Computed values

Q: What does r2SCAN give for B_C (site 1 of 6) in GeSi3C3Sn (Pm) (dopant: B, 8.33%)?
A: The density of states within about 0.4 eV of the Fermi level is 0.060 states/eV per atom.

Task: estimate the PET-OMat-S (machine-learned potential) result for Mg5Zn (P-62m).
Answer: volume 21 Å³ per atom

Task: estimate the MACE-MPA-0 (machine-learned potential) result for Bi_S (site 1 of 4) in W3ZrS8 (P-6m2) (1-in-24 replacement) (remark: doubtful: it includes the strain energy of another functional's geometry).
Answer: substitution energy 2.7 eV

Task: estimate the r2SCAN+rVV10 result for neutral V_Sn (next to 6 Te) in Sn2GeSeTe2 (P3m1) (supercell size: 24 atoms, reference: pure elements) (remark: doubtful: it includes the strain energy of another functional's geometry).
Answer: defect formation energy 0.4 eV

Task: estimate the PET-OMAD-S+D3(BJ) (machine-learned potential) result for Al3GaTe2SeS (P3m1).
Answer: energy of formation -0.4 eV per atom

Task: estimate the PBE result for a (110)-oriented zinc-blende ZnO surface (t_film = 8.2 Å).
Answer: electron affinity 4.7 eV
In the lab, ZnO (P63mc) shows an electron affinity of 4.17 eV (from conduction band minimum versus vacuum).

Q: What does PBE give for the (100) surface of SrCaTi2O6 (I-42m) (10.8 Å film) (remark: doubtful: it includes the strain energy of another functional's geometry)?
A: The surface energy is 0.9 J/m².

Q: What does PET-MAD-S 1.6 (machine-learned potential) give for AgAl6 (R-3)?
A: The energy of formation is 0.0 eV per atom.

Q: What does PET-OMat-S (machine-learned potential) give for Ni3RuSi8 (Pm-3m)?
A: The energy of formation is -0.4 eV per atom.

Q: What does PET-OMat-S+D3(BJ) (machine-learned potential) give for neutral V_S in MoSSe (P-6m2) (supercell size: 24 atoms, reference: pure elements)?
A: The defect formation energy is 3.5 eV.

Task: estimate the PBE0 result for neutral V_Te (next to 1 Cd and 3 Mg) in MgCdTe2 (R3m) (28-atom supercell).
Answer: calculated widest gap near the Fermi level 3.234 eV and calculated gap between filled and empty levels 3.234 eV

Task: estimate the r2SCAN result for the (11-20) surface of TiTaRu4Al2 (R-3m) (6.4 Å film) (remark: doubtful: it includes the strain energy of another functional's geometry).
Answer: surface energy 2.7 J/m²

Task: estimate the PBEsol result for a (0001)-oriented α-Co surface (P63/mmc) (t_film = 4.0 Å).
Answer: net moment 1.6 μB per atom

Q: What does AM05 give for a (11-20)-oriented Cd2SSe surface (P3m1) (t_film = 4.2 Å)?
A: The electron affinity is 3.5 eV.

Q: What does PBE give for Ti3CN2 (P-3m1)?
A: The lowest optical phonon at the zone centre (negative if imaginary) is 168.2 cm⁻¹.

Task: estimate the PBE result for a (001)-oriented InGaBi2 surface (P42/nmc) (t_film = 9.9 Å) (remark: doubtful).
Answer: density of states within about 0.2 eV of the Fermi level 0.371 states/eV per atom